SiO₂(101) (α-cristobalite, single SiOH: 4.9 nm⁻²), C atom (in CH3; bonded to 3 H, and to Si of the surface) of reacted GaMe (split into GaHO (with OH from the slab, with no bond to the surface) and CH3 (on Si)), 0.61 nm⁻² coverage
functional: r2SCAN+rVV10
remark: other products may be lower
internuclear distance of the carbon-hydrogen bond: 1.09 Å
bond length between adsorbate C and surface Si: 1.84 Å
height above the topmost non-hydrogen atom of the adsorbate-free surface: 0.0 Å

Mo(110) (clean surface), C atom (in C2H5; bonded to 2 H and C, and to 3 Mo of the surface) of reacted EtI (split into C2H5 (on Mo) and I (on Mo)), 0.89 nm⁻² coverage
functional: r2SCAN+rVV10
remark: other products may be lower
internuclear distance of the carbon-hydrogen bond: 1.13 Å
interatomic distance between bonded C atoms: 1.52 Å
shortest C–Mo bond length to the surface: 2.33 Å
longest C–Mo bond length to the surface: 2.44 Å
height above the topmost non-hydrogen atom of the adsorbate-free surface: 1.8 Å

hydroxylated monoclinic HfO2(-111), with 2.3 terminal OH and 2.3 bridging OH per nm², C atom (in C4H10O3P; bonded to 2 H and 2 C; one of 2 alike) of reacted BuPO3H2 (split into C4H10O3P (on Hf) and H (on O)), coverage 0.76 per nm²
functional: r2SCAN+rVV10
remark: other products may be lower
internuclear distance of the carbon-hydrogen bond: 1.10 Å
interatomic distance between bonded C atoms: 1.52 Å
height above the topmost non-hydrogen atom of the adsorbate-free surface: 3.7 Å

bare NiSi(010), in the setting Pnma, whose b is the shortest axis, C atom (in C4H10Al; bonded to 2 H, C and Al, and to Ni of the surface) of reacted AlEt3 (split into C4H10Al (on Ni) and C2H5 (on Si)), coverage 0.89 per nm²
functional: r2SCAN+rVV10
remark: the thin slab distorts; the surface is metastable, as it has a lower form; other products may be lower
internuclear distance of the carbon-hydrogen bond: 1.10 Å
interatomic distance between bonded C atoms: 1.53 Å
internuclear distance of the carbon-aluminum bond: 2.13 Å
bond length between adsorbate C and surface Ni: 2.22 Å
height above the topmost non-hydrogen atom of the adsorbate-free surface: 2.4 Å

Ru(0001) slab with H adatoms in threefold fcc sites at full monolayer coverage, C atom (in C3H7O; bonded to H, O and 2 C) of reacted acetone (turned into C3H7O (with H from the slab, on Ru)), 0.99 nm⁻² coverage
functional: r2SCAN+rVV10
remark: other products may be lower
internuclear distance of the carbon-hydrogen bond: 1.10 Å
internuclear distance of the carbon-oxygen bond: 1.45 Å
interatomic distance between bonded C atoms: 1.51 Å
height above the topmost non-hydrogen atom of the adsorbate-free surface: 3.0 Å

bare NiAl (110) substrate, C atom (bonded to H, C and S, and to Al of the surface; one of 2 alike) of intact adsorbed thiophene, 1.08 nm⁻² coverage
functional: r2SCAN+rVV10
internuclear distance of the carbon-hydrogen bond: 1.09 Å
interatomic distance between bonded C atoms: 1.48 Å
internuclear distance of the carbon-sulfur bond: 1.83 Å
bond length between adsorbate C and surface Al: 2.05 Å
height above the topmost non-hydrogen atom of the adsorbate-free surface: 2.0 Å

gaseous trimethoxy(phenyl)silane (SiPh(OMe)3), C atom (bonded to 3 H and O; one of 3 alike), isolated molecule
functional: r2SCAN+rVV10
internuclear distance of the carbon-hydrogen bond: 1.09 Å
internuclear distance of the carbon-oxygen bond: 1.42 Å

clean α-Al₂O₃(0001), C atom (bonded to 3 H and C; one of 4 alike) of intact adsorbed Zr(NEtMe)4, 0.73 nm⁻² coverage
functional: r2SCAN+rVV10
internuclear distance of the carbon-hydrogen bond: 1.09 Å
interatomic distance between bonded C atoms: 1.52 Å
height above the topmost non-hydrogen atom of the adsorbate-free surface: 3.1 Å

bare Si(100), with buckled dimers (p(2×2)), C atom (bonded to H and 2 C) of intact adsorbed acetylacetone (enol), coverage 0.85 per nm²
functional: r2SCAN+rVV10
remark: at best metastable, as a reacted form is lower
internuclear distance of the carbon-hydrogen bond: 1.08 Å
shortest C-C bond distance: 1.34 Å
longest C–C bond length: 1.50 Å
height above the topmost non-hydrogen atom of the adsorbate-free surface: 2.3 Å

bare W(110), C atom (in C6H13S; bonded to 2 H, C and S) of reacted HexSH (split into C6H13S (on W) and H (on W)), coverage 0.88 per nm²
functional: r2SCAN+rVV10
remark: other products may be lower
internuclear distance of the carbon-hydrogen bond: 1.09 Å
interatomic distance between bonded C atoms: 1.52 Å
internuclear distance of the carbon-sulfur bond: 1.85 Å
height above the topmost non-hydrogen atom of the adsorbate-free surface: 3.6 Å

Ir(111) (clean surface), C atom (in CH3N; bonded to 3 H and N) of the adsorbed product of the step NMe2* → NMe* + CH3* (earlier: NMe2 is adsorbed alone), 0.98 nm⁻² coverage
functional: r2SCAN+rVV10
remark: the product may have lower forms
internuclear distance of the carbon-hydrogen bond: 1.09 Å
internuclear distance of the carbon-nitrogen bond: 1.45 Å
height above the topmost non-hydrogen atom of the adsorbate-free surface: 2.8 Å

Rh(111) (clean surface), C atom (bonded to H and 2 C, and to Rh of the surface) of intact adsorbed acetylacetone (enol), 1.01 nm⁻² coverage
functional: r2SCAN+rVV10
internuclear distance of the carbon-hydrogen bond: 1.09 Å
shortest C-C bond distance: 1.44 Å
longest C–C bond length: 1.47 Å
bond length between adsorbate C and surface Rh: 2.17 Å
height above the topmost non-hydrogen atom of the adsorbate-free surface: 2.1 Å

bare Si0.5Ge0.5(100), with buckled dimers (p(2×2)), C atom (in C2H5; bonded to 3 H and C) of reacted AlEt3 (split into C4H10Al (on Ge) and C2H5 (on Si)), coverage 0.82 per nm²
functional: r2SCAN+rVV10
remark: one random arrangement of the alloy; other products may be lower
internuclear distance of the carbon-hydrogen bond: 1.09 Å
interatomic distance between bonded C atoms: 1.53 Å
height above the topmost non-hydrogen atom of the adsorbate-free surface: 1.5 Å

hydroxylated monoclinic ZrO2(-111), with 4.5 bridging OH per nm², C atom (in C6H4N3; bonded to H and 2 C; one of 4 alike) of reacted benzotriazole (split into C6H4N3 (on Zr) and H (on O)), coverage 0.75 per nm²
functional: r2SCAN+rVV10
remark: other products may be lower
internuclear distance of the carbon-hydrogen bond: 1.08 Å
shortest C-C bond distance: 1.38 Å
longest C–C bond length: 1.42 Å
height above the topmost non-hydrogen atom of the adsorbate-free surface: 3.9 Å

pristine β-Si₃N₄(0001), C atom (in C4H11NSi; bonded to 3 H and Si) of reacted SiMe3(NMe2) (split into C4H11NSi (on N and Si), H (on N) and CH3 (on Si)), 0.67 nm⁻² coverage
functional: r2SCAN+rVV10
remark: the surface is metastable, as it has a lower form; other products may be lower
internuclear distance of the carbon-hydrogen bond: 1.09 Å
internuclear distance of the carbon-silicon bond: 1.89 Å
height above the topmost non-hydrogen atom of the adsorbate-free surface: 2.9 Å